Computed values

Task: estimate the r²SCAN+rVV10 result for a single Mo adatom on freestanding graphene with one C vacancy, lattice expanded 6% in both in-plane directions (relaxed adsorbed position, 71 atoms per periodic cell of the sheet).
Answer: work function (on the atom's side) 4.29 eV

Task: estimate the rev-vdW-DF2 result for an adlayer of Cp on Ru(10-15) (in-plane cell area 1.35 nm²) (remark: a forced packing, past saturation).
Answer: work function (5.2 per nm²) 4.13 eV and mean Bader charge per adsorbate (5.2 per nm²) -0.45 e

Q: What does rev-vdW-DF2 give for the CH/ZrSi2(021) adlayer (Si-terminated substrate, axes c < a < b) (in-plane cell area 0.92 nm²)?
A: The work function (1.1 per nm²) is 4.65 eV, the mean Bader charge per adsorbate (1.1 per nm²) is -1.77 e, the work function (4.4 per nm²) is 4.21 eV, the mean Bader charge per adsorbate (4.4 per nm²) is -1.72 e, the work function (6.6 per nm²) is 4.11 eV and the mean Bader charge per adsorbate (6.6 per nm²) is -1.67 e.

Q: What does r²SCAN+rVV10 give for a coherent epitaxial Nb film on Rh(111) (3 atomic layers) (remark: the slab's magnetism may be an artefact)?
A: The work function is 5.37 eV, the shortest distance from the first layer to substrate Rh is 2.74 Å, the Bader charge per atom of the first layer is 0.37 e, the magnitude of the top layer's Hirshfeld spin moment per atom is 0.00 μB and the top layer's d-band centre relative to the Fermi level is 0.87 eV.

Task: estimate the r²SCAN+rVV10 result for F/TiN(100) with 8.4 F atoms nm⁻² adsorbed on the originally clean surface (surface area of 0.71 nm² per cell).
Answer: work function 6.61 eV and change in work function from the unmodified surface 3.81 eV

Q: What does r²SCAN+rVV10 give for a coherently strained Co film on bare cubic TaN(100) (3 atomic layers) (remark: includes a change of the substrate itself; a soft, vacancy-free slab, unlike the real crystal; the slab's layers can slide, which moves energies by 0.2 eV)?
A: The work function is 4.41 eV, the shortest distance from the first layer to substrate N is 2.00 Å, the Bader charge per atom of the first layer is -0.07 e, the magnitude of the top layer's Hirshfeld spin moment per atom is 2.20 μB and the top layer's d-band centre relative to the Fermi level is -2.15 eV.

Q: What does rev-vdW-DF2 give for the (100) facet of δ-Ni2Si (b < a < c setting), Ni-terminated, with adsorbed OH (in-plane cell area 1.05 nm²) (remark: the surface itself rearranges; at best metastable in rev-vdW-DF2)?
A: The work function (12.4 per nm²) is 4.80 eV and the mean Bader charge per adsorbate (12.4 per nm²) is -0.67 e.

Task: estimate the rev-vdW-DF2//r²SCAN+rVV10 result for the clean Ni(111) surface after uptake of 6.4 H atoms/nm² (surface area of 0.62 nm² per cell) (remark: its electronic state is in doubt; r2SCAN+rVV10 missed its lab check on level shifts).
Answer: work function 5.37 eV and change in work function from the unmodified surface 0.02 eV

Task: estimate the rev-vdW-DF2//r²SCAN+rVV10 result for bare Al(111) (0.83 nm² cell).
Answer: work function 4.24 eV

Q: What does r²SCAN+rVV10 give for an inhibitor layer of acetic acid (bound by AcOH + OH* → C2H3O2* + H2O) on disordered RuO2 layer on Ru(0001), with 3.8 OH per nm² (a model of ruthenium's native oxide) (1.57 nm² cell, 0.6 molecules per nm²) (remark: one patch of a glass that a learned potential made; sensitive to the site)?
A: The work function is 5.26 eV.

Q: What does r²SCAN+rVV10 give for K adatom on free-standing graphene with a F-passivated six-atom pore (one ring missing), one F on each of the 6 rim atoms (relaxed adsorbed position, 72 atoms per periodic cell of the sheet)?
A: The work function (on the atom's side) is 2.30 eV.

Task: estimate the rev-vdW-DF2 result for surface-bound AlCl on the (111) facet of molybdenum (in-plane cell area 1.2 nm²).
Answer: work function (5.0 per nm²) 4.95 eV, mean Bader charge per adsorbate (5.0 per nm²) 0.25 e, work function (5.8 per nm²) 5.03 eV, mean Bader charge per adsorbate (5.8 per nm²) 0.30 e, work function (7.5 per nm²) 5.46 eV and mean Bader charge per adsorbate (7.5 per nm²) 0.36 e